Calculated properties

We ran r2SCAN+rVV10 on Bi2Pb4Po2S5 (R-3m, #166) and found that its formation energy from the elements is -0.51 eV per atom.
When PbTe (Cmcm) is calculated with r2SCAN+rVV10, the formation energy from the elements is -0.44 eV per atom. Experiment gives PbTe (B1, Fm-3m) a formation enthalpy of -73.2 kJ/mol, or -0.379 eV/atom (298 K).
When Ti2Sr2O5 (P4/mmm, #123) is calculated with r2SCAN+U, the formation energy from the elements is -3.16 eV per atom.
When a randomly mixed alloy of Zn0.1Cd0.9Te (P63mc, #186) is calculated with r2SCAN+rVV10, the formation energy from the elements is -0.51 eV per atom.
When a randomly mixed alloy of Sr0.3Ba2.7V2O8 (R-3m, #166) is calculated with r2SCAN meta-GGA, the formation energy from the elements is -3.14 eV per atom.
We ran r2SCAN meta-GGA on a randomly mixed alloy of Al1.75Sc0.25O3 (R-3c, #167) and found that its formation energy from the elements is -3.33 eV per atom.
When a randomly mixed alloy of Ba0.246Ca0.754O (Fm-3m, #225) is calculated with r2SCAN meta-GGA, the formation energy from the elements is -3.01 eV per atom.
When NiSbS (P213) is calculated with r2SCAN meta-GGA, the formation energy from the elements is -0.35 eV per atom.
We ran r2SCAN meta-GGA on a random alloy of CaCuAuSi2 (I4/mmm) and found that its formation energy from the elements is -0.47 eV per atom.
We ran r2SCAN meta-GGA on a randomly mixed alloy of ScMg0.5Al0.5 (Pm-3m, #221) and found that its formation energy from the elements is -0.28 eV per atom.
When a randomly mixed alloy of CuAl0.5In0.5Se2 (I-42d, #122) is calculated with r2SCAN meta-GGA, the formation energy from the elements is -0.65 eV per atom.
When a randomly mixed alloy of BaMo0.7Zr0.3(PO4)2 (P-1, #2) is calculated with r2SCAN+U, the formation energy from the elements is -2.84 eV per atom.
When MnSbTe4 (C2/m, #12) is calculated with r2SCAN+rVV10, the formation energy from the elements is -0.20 eV per atom.
When a randomly mixed alloy of Gd1.75Y0.25WO6 (P212121, #19) is calculated with r2SCAN meta-GGA, the formation energy from the elements is -3.25 eV per atom.
We ran r2SCAN meta-GGA on GeV2O6 (P-1, #2) and found that its formation energy from the elements is -2.29 eV per atom.
When a randomly mixed alloy of ScSb0.5As0.5 (Fm-3m, #225) is calculated with r2SCAN+rVV10, the formation energy from the elements is -1.34 eV per atom.